Simulation summary

HSE06 on r²SCAN geometries run on amorphous InGaZnO4, Zn atom (bonded to 3 O; 2.26 Å from the defect) at interstitial H (charge -1; as H on metal; nearest metals In at 1.9 Å, Zn at 2.1 Å, Ga at 2.1 Å, Zn at 2.3 Å and In at 3.1 Å) (remark: such values missed their lab check; a learned potential made the glass; usually not the lowest form at this charge) finished: nuclear quadrupole coupling constant C_Q of ⁶⁷Zn = 51.3 MHz